Calculated properties

r2SCAN+rVV10 predicts that a 3-atom Ag cluster on monolayer MoSe2 (lowest heaped or upright form) (remark: the program warned about an electronic state) has a shortest Ag-Ag distance in the cluster of 2.62 Å, a min. distance to a surface selenium atom of 2.66 Å, a qB(cluster) of 0.37 e, a net Hirshfeld spin moment of the cluster of 0.2 μB and an adhesion energy of the cluster to the support, without cluster relaxation energy (positive = attractive) of 1.78 eV.